crystal	system	functional	remark	binding energy (positive if bound) relative to 2 separate atoms of interstitial F 6.3 Å into the amorphous InGaZnO4 (Fermi level at the CBM of amorphous InGaZnO4) [eV]
O-deficient site (V_O) with 2 F added, close to the a-Al₂O₃/a-InGaZnO₄ interface	2.4 Å into the a-InGaZnO₄ from interface 1	r2SCAN	one site in one model; a nearby site is lower; a lower state of another sort isn't counted; a lower structure may be missing; includes a wider rearrangement of the stack; not checked against measurements	2.46